Crystal  Symmetry  System  Theory  Remark  Carbon-13 contact hyperfine coupling [MHz]  Dipolar part of the ¹³C hyperfine interaction, (A∥ − A_iso)/2 [MHz]
3C-carborundum  F-43m  Mn on the Si site (Mn(Si)), 3C polytype, charge -1, spin 2, about Cs symmetry, nucleus: C with 3 Si at 1.83 to 1.86 Å and 1 Mn at 2.01 Å, 2.01 Å from the atom with the most spin  r²SCAN on HSE06 geometries  in a test radical the isotropic part was over 25% off the all-electron value  -8.81  -1.31
C  Fd-3m  Rh on C's site, charge 0, spin 1/2, about C3v symmetry, nucleus: C with 4 C at 1.48 to 1.55 Å, 4.34 Å from the atom with the most spin, mean of 3 alike  r²SCAN on HSE06 geometries  in a test radical the isotropic part was over 25% off the all-electron value  11.3  1.55